Simulation summary

* α-cristobalite SiO2(101) surface with 4.9 single silanol groups/nm², reaction O-SiH(NMe2)2* + glycol → O-SiH(NMe2)(OCH2CH2OH)* + HNMe2 (co-reactant's ligand exchange; following O-H* + SiH(NMe2)3 → O-SiH(NMe2)2* + HNMe2; the grafted Si is bonded to one O of the surface), 1.63 nm² cell: RPBE//r2SCAN+rVV10 (remark: r2SCAN+rVV10 missed its lab check on barriers) activation energy from the adsorbed state 1.25 eV, ETS relative to the separated reactants 0.93 eV, Ea,rev (from adsorbed products) 1.59 eV